Simulation summary

Ca2LaZn2 (space group P4/mbm)
functional: r²SCAN
principal component of the electric field gradient at the calcium site: -1.17 ×10²¹ V/m²
EFG asymmetry parameter η at the Ca site: 0.94
absolute value of the nuclear quadrupole coupling constant of calcium: 1.15 MHz
highest ν_NQR(Ca): 0.223 MHz
principal component of the electric field gradient at the lanthanum site: 4.96 ×10²¹ V/m²
EFG asymmetry parameter η at the La site: 0.00